Simulation summary

| crystal | symmetry | system | method | remark | result |
|---|---|---|---|---|---|
| α-alumina | - | defect pair of fluorine substituting for oxygen and germanium substituting for aluminum (F_{O}–Ge_{Al}), charge +1, spin 1/2, about C1 symmetry, nucleus: O with 3 Al at 1.86 to 1.96 Å and 1 Ge at 1.91 Å, 1.91 Å from the atom with the most spin | r2SCAN on HSE06 geometries | this charge is never the stable one | integrated spin magnetization in the atom's Voronoi volume 0.117 electrons |
| diamond cubic silicon | - | defect pair of substitutional gold and substitutional germanium (Au_{Si}–Ge_{Si}), charge 0, spin 3/2, about C3v symmetry, nucleus: Si with 4 Si at 2.35 to 2.36 Å, 6.02 Å from the atom with the most spin, mean of 3 alike | r2SCAN on HSE06 geometries | the ground state is unsure | integrated spin magnetization in the atom's Voronoi volume 0.034 electrons |
| HfZrO4 | Pc | Al on Zr's site next to Si on Hf's site, polar orthorhombic phase, Hf and Zr in alternate (001) planes, charge 0, spin 1/2, about C1 symmetry, nucleus: Si with 6 O at 1.74 to 1.86 Å, part of the defect, 1.79 Å from the atom with the most spin | HSE | a lower, rearranged state exists | integrated spin magnetization in the atom's Voronoi volume -0.013 electrons; spin-up minus spin-down s occupation in the atom's PAW sphere -0.004 electrons; local p-channel spin population (PAW-sphere projection) -0.007 electrons; d-projected spin magnetization within the atom's PAW sphere -0.003 electrons |
| monoclinic hafnium oxide | - | defect pair of niobium substituting for hafnium and strontium substituting for hafnium (Nb_{Hf}–Sr_{Hf}), charge -2, spin 1/2, about C1 symmetry, nucleus: O with 3 Hf at 2.06 to 2.31 Å and 1 Nb at 2.32 Å, 2.32 Å from the atom with the most spin | r2SCAN on HSE06 geometries | - | integrated spin magnetization in the atom's Voronoi volume 0.028 electrons |
| 4H-silicon carbide | #186 | defect pair of nitrogen substituting for carbon and sulfur substituting for carbon (N_{C}–S_{C}), 4H polytype, charge 0, spin 1/2, on the hexagonal site of C and the quasi-cubic site of C, about Cs symmetry, nucleus: Si with 3 C at 1.84 Å and 1 S at 2.33 Å, with the most spin | HSE | probably depends on the cell's size | integrated spin magnetization in the atom's Voronoi volume 0.232 electrons; spin-up minus spin-down s occupation in the atom's PAW sphere 0.008 electrons; local p-channel spin population (PAW-sphere projection) 0.077 electrons; d-projected spin magnetization within the atom's PAW sphere 0.019 electrons |
| wurtzite aluminum nitride | - | nickel substituting for aluminum (Ni_{Al}), charge +1, spin 1, about C3v symmetry, nucleus: Ni with 4 N at 1.89 to 1.93 Å, part of the defect and with the most spin | PBEsol on HSE06 geometries | may be spin-contaminated | integrated spin magnetization in the atom's Voronoi volume 1.145 electrons |
| germanium-I | - | substitutional silver (Ag_{Ge}), at the measured lattice, charge -2, spin 1/2, about Cs symmetry, nucleus: Ge with 4 Ge at 2.45 to 2.46 Å, 6.09 Å from the atom with the most spin, mean of 2 alike | HSE | probably depends on the cell's size; sensitive to the k-mesh | integrated spin magnetization in the atom's Voronoi volume 0.034 electrons; spin-up minus spin-down s occupation in the atom's PAW sphere 0.004 electrons; local p-channel spin population (PAW-sphere projection) 0.017 electrons; d-projected spin magnetization within the atom's PAW sphere 0.002 electrons |
| zinc blende gallium phosphide | - | defect pair of tellurium substituting for phosphorus and a missing gallium atom (Te_{P}–v_{Ga}), charge +1, spin 3/2, about C3v symmetry, nucleus: Ga with 3 P at 2.34 to 2.35 Å and 1 Te at 2.68 Å, 4.58 Å from the atom with the most spin, mean of 3 alike | DD-PBE0 on HSE06 geometries | the ground state is unsure | integrated spin magnetization in the atom's Voronoi volume 0.029 electrons |
| hexagonal lanthanum oxide | - | cobalt substituting for lanthanum (Co_{La}), charge -2, spin 1, about C1 symmetry, nucleus: La with 7 O at 2.36 to 2.74 Å and 1 Co at 3.08 Å, 3.08 Å from the atom with the most spin | PBEsol on HSE06 geometries | - | integrated spin magnetization in the atom's Voronoi volume -0.018 electrons |
| rutile tin dioxide | - | zinc substituting for tin (Zn_{Sn}), charge +1, spin 3/2, about Cs symmetry, nucleus: Sn with 6 O at 2.03 to 2.07 Å, 4.71 Å from the atom with the most spin, mean of 2 alike | DD-PBE0 on HSE06 geometries | a lower, rearranged state exists | integrated spin magnetization in the atom's Voronoi volume -0.001 electrons |
| wurtzite gallium nitride | - | defect pair of iron substituting for gallium and phosphorus substituting for nitrogen (Fe_{Ga}–P_{N}), charge 0, spin 5/2, about C3v symmetry, nucleus: Fe with 3 N at 1.95 Å and 1 P at 2.25 Å, part of the defect and with the most spin | DD-PBE0 on HSE06 geometries | - | integrated spin magnetization in the atom's Voronoi volume 3.941 electrons |
| monoclinic zirconia | #14 | osmium substituting for zirconium (Os_{Zr}), charge -3, spin 1/2, about C1 symmetry, nucleus: Zr with 7 O at 2.06 to 2.22 Å, 3.55 Å from the atom with the most spin | DD-PBE0 on HSE06 geometries | this charge is never the stable one | integrated spin magnetization in the atom's Voronoi volume 0.003 electrons |